Calculated properties

We ran GGA-PBEsol on AgCuAl intermetallic (space group Imm2) (+1% uniaxial strain along [001]) and found that its DOS within ~0.2 eV of E$_{F}$ is 0.236 states/eV per atom and its ⟨v$_{F}$⟩ is 10.81 10⁵ m/s.

When gamma-TiCu (space group P4/nmm) is calculated with PET-OMAD-S (machine-learned potential) (remark: without LO-TO splitting), the highest Γ-point phonon frequency is 304 cm-1.

We ran rev-vdW-DF2 on indium tungsten oxide (In$_{6}$WO$_{12}$) (space group R$\bar{3}$) (-1% uniaxial strain along [1-100]) and found that its calculated VBM–CBM gap is 2.04 eV.

When gamma''-FeN is calculated with GGA-PBE, the DOS within ~0.2 eV of E$_{F}$ is 0.661 states/eV per atom, the ⟨v$_{F}$⟩ is 3.657 10⁵ m/s, the ħω_p (directional average) is 5.389 eV and the (ρλ)_avg over directions is 7.193 10⁻¹⁶ Ω m².

When Ni$_{3}$Fe intermetallic (space group Pmmn) is calculated with GGA-PBE (remark: doubtful: it includes the strain energy of another functional's geometry), the energy relative to the P2/m phase is -42.31 meV per atom.

When a sheet of Ge1 S4 Sb2 (-1% biaxial strain in its plane) is calculated with RPBE (remark: doubtful), the electron affinity is 4.56 eV.

We ran GGA-PBE on hafnium tantalum silicide (Hf$_{6}$TaSi$_{7}$) (space group C2/m) and found that its DOS within ~0.4 eV of E$_{F}$ is 0.347 states/eV per atom.

We ran GGA-PBEsol on ordered W$_{0.75}$Mo$_{0.25}$O$_{3}$ (space group P4mm) (+0.75% biaxial strain in the (001) plane) and found that its calculated lowest direct bandgap is 0.150 eV.

We ran r²SCAN on ordered In$_{0.5}$Ga$_{0.5}$S (space group P4/mmm) and found that its DOS within ~0.2 eV of E$_{F}$ is 0.343 states/eV per atom.

We ran HSE06@PBE on a sheet of Ge1 In1 Sb1 Te4 and found that its calculated lowest direct bandgap is 1.093 eV.

When Ti (space group Fm-3m) is calculated with GGA-PBE, the C$_{44}$ is 59.45 GPa.

When GaAlAs2 (space group P3m1) is calculated with PET-OMat-S (machine-learned potential), the bulk modulus K is 63 GPa.

We ran GGA-PBE on magnesium zinc oxide (Mg$_{5}$ZnO$_{6}$) (space group P31m) (+0.75% shear strain between [11-20] and [0001]) and found that its directionally averaged hole effective mass (harmonic mean) is 1.132 m_0, its strain energy E$_{s}$ is 0.111 meV per atom and its shearing stress (τ) is 0.391 GPa.

We ran MACE-MPA-0 (machine-learned potential) on CoAg3 (space group P-6m2) (+1% biaxial strain in the (0001) plane) and found that its strain energy E$_{s}$ is 2.055 meV per atom and its average in-plane stress (tensile positive) is 1.947 GPa.

We ran PET-OMat-S (machine-learned potential) on cesium palladium chloride (CsPdCl$_{3}$) (space group P6$_{3}$/mmc) and found that its mean atomic volume is 30.1 Å^3/atom.

When Ba2ZnSeO6 (space group Fm-3m) (on the lattice of Ba2ZnTeO6) is calculated with MACE-MPA-0 (machine-learned potential) (remark: without LO-TO splitting), the highest Γ-point phonon frequency is 516 cm-1.

When indium chromium bromide (InCrBr$_{3}$) (space group P2$_{1}$/c) is calculated with r²SCAN+rVV10, the calculated VBM–CBM gap is 0.76 eV.

We ran GGA-PBE on PtPdSn8 (space group C222) (+2% uniaxial strain along [100]) and found that its mean atomic volume is 25.0 Å^3/atom.

We ran GGA-PBEsol on CoAgNi intermetallic (space group P3m1) (remark: doubtful) and found that its DOS within ~0.4 eV of E$_{F}$ is 1.112 states/eV per atom and its maximum atom-resolved spin moment is 1.732 Bohr magnetons.

We ran PBE+D3(BJ) on Hf1 Pt1 Se3 Te1 (space group P3m1) (+1% biaxial strain in the (0001) plane) and found that its a is 3.829 angstrom, its c-axis lattice parameter is 11.30 angstrom, its crystal density is 8.540 g/cc, its mean nearest-neighbour distance is 2.639 angstrom, its d$_{min}$(Te–first shell) is 2.630 angstrom and its maximum distance from Te to its first-shell neighbors is 2.630 angstrom.

We ran GGA-PBE on SrCrGa3 (space group P21/m) and found that its a is 6.212 angstrom, its b is 6.106 angstrom, its c-axis lattice parameter is 6.316 angstrom and its lattice angle β of the conventional cell is 116.3 deg.

We ran r²SCAN+rVV10 on 1T-HfSe$_{2}$ (-1.5% uniaxial strain along [11-20]) and found that its mean atomic volume is 25.0 Å^3/atom.

We ran GGA-PBEsol on ordered SnS$_{0.75}$Se$_{0.25}$ (space group Cmmm) and found that its a is 8.190 angstrom, its b is 11.59 angstrom, its c-axis lattice parameter is 4.100 angstrom, its crystal density is 5.547 g/cc, its mean nearest-neighbour distance is 2.877 angstrom and its d$_{min}$(S–first shell) is 2.856 angstrom.

We ran PBE+D3(BJ) on barium silver antimonide (Ba$_{2}$AgSb) (space group Fm$\bar{3}$m) (-1% biaxial strain in the (110) plane) and found that its mean atomic volume is 34.5 Å^3/atom.

We ran AM05 on zirconium oxide (ZrO$_{2}$) (space group P4$_{2}$/nmc) and found that its G$_{Hill}$ is 79.99 GPa, its isotropic Young's modulus in the Voigt–Reuss–Hill (VRH) scheme is 211.6 GPa, its C$_{11}$ is 378.4 GPa, its C$_{12}$ is 219.8 GPa and its C$_{13}$ is 73.97 GPa. Measurements on it find a Young's modulus of 205 GPa (298 K, partially stabilised with 3 mol% Y2O3). Measurements on ZrO2 (baddeleyite, P21/c) find a shear modulus of 97 GPa.

When P2 Re3 S3 (space group P$\bar{6}$2m) is calculated with GGA-PBE, the E$_{form}$ is 0.11 eV per atom.

When calcium chromium cobalt oxide (Ca$_{4}$Cr$_{6}$CoO$_{16}$) (space group I$\bar{4}$m2) is calculated with r²SCAN, the total magnetic moment per atom is 0.18 Bohr magnetons per atom.

When lead tin oxide (Pb$_{3}$SnO$_{4}$) (space group P4mm) is calculated with DFT-LDA, the mean atomic volume is 18.8 Å^3/atom.

We ran r²SCAN+D3(BJ) on cadmium tin oxide (CdSnO$_{2}$) (space group P4mm) (at 1 GPa) and found that its a is 3.872 angstrom, its c-axis lattice parameter is 4.333 angstrom, its crystal density is 6.725 g/cc, its mean nearest-neighbour distance is 2.180 angstrom, its d$_{min}$(Sn–first shell) is 2.162 angstrom and its maximum distance from Sn to its first-shell neighbors is 2.162 angstrom.

We ran GGA-PBEsol on Al2 Cl1 P1 (space group R$\bar{3}$m) and found that its E$_{form}$ is -0.34 eV per atom.

When ruthenium palladium nickel silicide (RuPdNi$_{2}$Si$_{4}$) (space group Pm) (+2.25% uniaxial strain along [010]) is calculated with GGA-PBEsol, the mean atomic volume is 13.0 Å^3/atom.

We ran GGA-PBEsol on sodium platinum hydride (Na$_{2}$PtH$_{6}$) (space group Fm$\bar{3}$m) (+1% biaxial strain in the (001) plane) and found that its static dielectric constant is 7.1.